First-principles data

Calculations on Li₅BiS₄ (space group Immm, #71) with AMSET without the carriers' screening of phonons (r²SCAN's bands fitted to HSE06's, with spin-orbit coupling) yield an electron mobility at 900 K (AMSET) of 2 cm2/V·s, an AMSET-calculated power factor (PF) at 900 K, maximised over electron concentration of 3.1 μW/(cm K²), a S (AMSET, ne = 10¹⁹ cm⁻³, T = 900 K) of -477 uV/K, a maximum figure of merit zT under electron doping at 900 K using an assumed lattice thermal conductivity of 0.25, an AMSET electron mobility along the second-best axis at 900 K of 1 cm2/V·s and a 1/τ_POP (electrons, pure crystal, 900 K) of 776.9 per ps.

Calculations on Ag₂HgGeTeSe₃ (space group Cm, #8) with HSE06 hybrid DFT yield a calculated Eg (direct) of 0.39 eV.

Calculations on ThGeO4 (space group I41/amd) (temperature: 300) with HSE06 hybrid DFT yield a highest principal lattice thermal conductivity at 300 K from the Peierls–Boltzmann equation with the HSE06 hybrid functional of 12.67 W/(m K), a HSE06-BTE average κ_lat at 300 K with no isotope scattering of 11.47 W/(m K), a τ_4ph⁻¹/τ_tot⁻¹ for heat-carrying phonons at T = 300 K (HSE06, Boltzmann equation) of 4.0 %, a phonon MFP at 50% of cumulative κL at 300 K from the HSE06 Boltzmann transport equation of 60.7 nm, a lattice thermal conductivity κa at 300 K (Boltzmann transport, HSE06 hybrid functional) of 10.81 W/(m K) and a lattice contribution to the thermal conductivity along b at 300 K (Boltzmann transport, HSE06 hybrid functional) of 10.81 W/(m K).

With r2SCAN meta-GGA, we obtain for Ti3B4 (space group Immm) a ρ(300 K) of 13.0 μΩ-cm.